DFT results

r2SCAN meta-GGA run on LaPd6Al12 (No. 166) finished: main component Vzz of the EFG tensor at La = -3.93 ×10²¹ V/m², La-site field-gradient asymmetry parameter = 0.00, absolute value of the nuclear quadrupole coupling constant of lanthanum = 19.6 MHz, highest-frequency La NQR line = 4.19 MHz, main component Vzz of the EFG tensor at Pd = -1.87 ×10²¹ V/m², Pd-site field-gradient asymmetry parameter = 0.86
r2SCAN meta-GGA run on La2BeGa2O7 (No. 113) finished: avg. Bader charge (La) = 2.20 e, avg. Bader charge (Be) = 1.76 e, avg. Bader charge (Ga) = 1.87 e, avg. Bader charge (O) = -1.41 e
r2SCAN meta-GGA run on Ni6Cu5Ge (No. 71) finished: absorption cross section per unit volume of a small sphere in water from 400 to 700 nm = 19 μm²/μm³, absorption cross section per unit volume of a small sphere in water from 700 to 1350 nm = 4.4 μm²/μm³
r2SCAN meta-GGA run on Pd3Au2Bi (No. 65) finished: Fermi-level DOS projected onto Pd 4d orbitals (per eV per Pd atom) = 0.31, Fermi-level DOS projected onto Au 5d orbitals (per eV per Au atom) = 0.11, Fermi-level DOS projected onto Bi 6s orbitals (per eV per Bi atom) = 0.063, Fermi-level DOS projected onto Bi 6p orbitals (per eV per Bi atom) = 0.57
r2SCAN+rVV10 shifted to the HSE06 gap run on Cs3Al2Bi3 (No. 11) finished: long-wavelength limit of the optical refractive index n∞ = 3.11, electronic contribution to the dielectric constant = 9.64, n at 589 nm = 3.80, long-wavelength birefringence = 0.319, birefringence Δn at 589 nm = 0.672, photon energy at which the direct absorption coefficient reaches 1 μm⁻¹ = 1.10 eV
r2SCAN meta-GGA run on IrSi2 (No. 64), 193Ir Mössbauer resonance finished: δIS (Ir, rel. to Ir metal) = 0.80 mm/s
r2SCAN meta-GGA run on La2CoZnIn (No. 123) finished: Zn 3d orbital occupancy per atom = 10, Zn 3d-band center vs. EF (occupied states) = -6.82 eV, In 5s orbital occupancy per atom = 1.3, In 5s-band center vs. EF (occupied states) = -5.10 eV, In 5p orbital occupancy per atom = 2.2, In 5p-band center vs. EF (occupied states) = -1.11 eV
HSE06 hybrid DFT run on Na2Cr2O7 (No. 2) finished: calculated minimum direct band gap = 4.10 eV, calculated energy gap including spin-orbit interaction = 4.03 eV